Computed values

ScB2N3 [C2/m] | r2SCAN+rVV10 (remark: doubtful: the cells may differ in a second way, such as a distortion that only some of them made, so their differences needn't come from the stated change) | formation energy per atom -1.1 eV per atom
TaS2, sheet | r2SCAN (remark: without LO-TO splitting) | maximum zone-center phonon frequency (no LO-TO splitting) 397 cm⁻¹